Simulation summary

Task: estimate the DFT (r2SCAN) result for the (010) surface of Rb16Hg7ZnF32 (Pmmm, orthorhombic).
Answer: surface energy γ 0.2 J/m2

Q: What does r²SCAN+rVV10 give for the (001) surface of δ-NbNi3 (NM calculation)?
A: The surface energy γ is 2.7 J/m2.